Crystal & Symmetry & System & Functional & Remark & Result \\
\hline
CoPtI$_{4}$ & P4$_{2}$/mcm, tetragonal & - & r2SCAN+U+rVV10 & - & density 5.23 g cm⁻³ \\
NpB$_{4}$ & P4/mbm, tetragonal & - & r2SCAN meta-GGA & - & volume 10.3 A^3/atom \\
ramsdellite MnO2 & Pnma & - & r2SCAN meta-GGA & - & net spin moment 0.00 μ_B/atom \\
Cd3ZnSe4 & I-42m & - & r2SCAN meta-GGA & - & r2SCAN-calculated ε$_{inf}$ 6.52 \\
MgZn2-type Cu$_{2}$Cd & - & - & r2SCAN meta-GGA & - & net spin moment 0.00 μ_B/atom \\
Th$_{2}$PuAl$_{2}$ & P4/mbm, tetragonal & - & DFT (PBE) & - & maximum on-site magnetic moment 5.20 μB; magnetic polarization J 0.00 T; Fermi-level spin polarization magnitude 0.0 %; energy advantage of parallel spin alignment over the best alternative arrangement -31 meV per magnetic atom \\
NaMnVO4 & P-3 & - & r2SCAN+U & - & net spin moment 0.00 μ_B/atom \\
BaY$_{2}$ThO$_{6}$ & P$\bar{3}$m1, trigonal & - & HSE06 hybrid DFT & - & computed direct band gap 4.74 eV \\
PaOF$_{3}$ & C2/m, monoclinic & - & r2SCAN+rVV10 & - & volume 14.1 A^3/atom \\
CsFeSiO$_{4}$ & F$\bar{4}$3m, cubic & - & r2SCAN+U & - & enthalpy of formation -2.41 eV atom⁻¹ \\
LiNi$_{2}$AlO$_{6}$ & P$\bar{3}$1m, trigonal & spin polarization neglected & r2SCAN meta-GGA & - & enthalpy of formation -1.68 eV atom⁻¹ \\
C$_{5}$H$_{10}$PN & Pm, monoclinic & - & r2SCAN+D4 & - & net spin moment 0.00 μ_B/atom \\
ordered K$_{1.25}$Na$_{0.75}$S & I$\bar{4}$2m, tetragonal & - & r2SCAN meta-GGA & - & enthalpy of formation -1.23 eV atom⁻¹ \\
LiLuOF$_{2}$ & P2$_{1}$/c, monoclinic & gap: HSE06, wavelength: 589, thickness: 500 & r2SCAN with independent particles and HSE06's gap, where absorption reaches 1 per μm & by direct transitions alone, 0.39 eV above the indirect gap & absorption onset (α = 1 μm⁻¹) 6.92 eV \\
CaCu$_{2}$Ga & P6$_{3}$/mmc, hexagonal & - & r2SCAN meta-GGA & - & enthalpy of formation -0.30 eV atom⁻¹ \\
ZrPSe & Immm, orthorhombic & - & r2SCAN meta-GGA & - & density 5.43 g cm⁻³; decomposition energy ΔE$_{d}$ (compound minus competing phases) 31 meV/atom; cohesive energy per atom 5.17 eV atom⁻¹; total DOS at the Fermi energy 0.17 per eV per atom \\